Simulation summary

SCAN predicts that KTlHgSnTe₄ (I222, orthorhombic) has an effective mass of electrons of 0.24 m_e.
SCAN gives ordered Al₀.₇₅Ga₀.₂₅P₀.₂₅As₀.₅Sb₀.₂₅ (P1, triclinic) (remark: doubtful) an effective mass of electrons of 0.21 m_e.
r2SCAN meta-GGA gives ordered Mg₀.₅Cd₀.₅HfTiO₅ (Cm, monoclinic) (remark: doubtful) an effective mass of electrons of 4.47 m_e.
r2SCAN meta-GGA predicts that ordered Cd₀.₄Hg₀.₄Zn₀.₂Se (Cm, monoclinic) has an effective mass of electrons of 0.04 m_e.
GLLB-SC gives Pb₂CN₂BrCl (Cm, monoclinic) an effective mass of electrons of 0.72 m_e.
DFT (PBEsol) gives CsKMgSnS₄ (I222, orthorhombic) an effective mass of electrons of 0.36 m_e.
r2SCAN+rVV10 predicts that a nanosheet of ThNAt (P4/nmm, tetragonal) (2 ML) has an effective mass of electrons of 0.55 m_e.
HISS+SOC predicts that SnZnHg₂S₄ (P4̄2m, tetragonal) has an effective mass of electrons of 0.37 m_e.
DFT (PBEsol) gives Ca₃Mg₆Sb₂PAs₃ (P31m, trigonal) an effective mass of electrons of 0.35 m_e.
WC gives Na4MgZnCl4Br4 (Immm) an effective mass of electrons of 0.46 m_e.
r2SCAN+D3(BJ)-ATM predicts that Na₅H₄F (C2/m, monoclinic) has an effective mass of electrons of 0.56 m_e.
DFT (PBEsol) gives NaAsS₂ (C2/c, monoclinic) an effective mass of electrons of 0.34 m_e.
SOGGA11 gives BaAs₂P (C2/m, monoclinic) (remark: doubtful: the gap is so narrow that the bands may be inverted) an effective mass of electrons of 0.39 m_e.
TASK gives Mg₂Pb₃Se₃Te₂ (Imm2, orthorhombic) an effective mass of electrons of 0.28 m_e.
DFT-LDA gives Cu4Mg2SiGeSe8 (Amm2) an effective mass of electrons of 0.09 m_e.
mBEEF gives CsKCdPbO₄ (P2/m, monoclinic) an effective mass of electrons of 0.40 m_e.
DFT (PBEsol) gives Ag2CuPS4 (Aem2) an effective mass of electrons of 0.19 m_e.
TASK predicts that Ba₂SrSi₃O₉ (R3̄m, rhombohedral) has an effective mass of electrons of 0.46 m_e.
r2SCAN+D3(BJ) predicts that MgBi₂F₁₂ (P1̄, triclinic) has an effective mass of electrons of 0.96 m_e.
HSE06 hybrid DFT gives Cu2SnSSe2 (Cmc21) an effective mass of electrons of 0.08 m_e.
HSE06 hybrid DFT predicts that Tl₂MnCl₂Br₄ (I4/mmm, tetragonal) has an effective mass of electrons of 0.54 m_e.
DFT-LDA gives Cs₃AlGa₂Bi₃H₃ (R3, rhombohedral) (remark: doubtful: the gap is so narrow that the bands may be inverted) an effective mass of electrons of 0.02 m_e.
r2SCAN+D3(BJ) predicts that MoSSe (Pnnm, orthorhombic) (remark: doubtful) has an effective mass of electrons of 0.59 m_e.
r2SCAN meta-GGA predicts that Ag₂TeI₄ (I4/m, tetragonal) has an effective mass of electrons of 0.76 m_e.
r2SCAN+D3(BJ) gives a nanosheet of ordered Sb₂S₁.₅Se₁.₅ (Pmc2₁, orthorhombic) (1 monolayer) an effective mass of electrons of 0.23 m_e.
r2SCAN+rVV10 gives ScGeBiTe4 (R3m) (remark: doubtful) an effective mass of electrons of 0.35 m_e.
HSE06 hybrid DFT gives Cu₂AgTaSSe₃ (Cm, monoclinic) an effective mass of electrons of 1.01 m_e.
vdW-DF2 predicts that LaAuO (R-3m) has an effective mass of electrons of 0.68 m_e.
r2SCAN meta-GGA predicts that Ba2SrSb2 (P-3m1) has an effective mass of electrons of 0.40 m_e.
mBEEF predicts that InAl₄N₄Sb (I4̄, tetragonal) has an effective mass of electrons of 0.20 m_e.
DFT (PBEsol) predicts that TlSbTeO₆ (P312, trigonal) has an effective mass of electrons of 0.36 m_e.
r2SCAN meta-GGA predicts that LiBa₂Sr₂B₃N₆ (Fmmm, orthorhombic) has an effective mass of electrons of 0.42 m_e.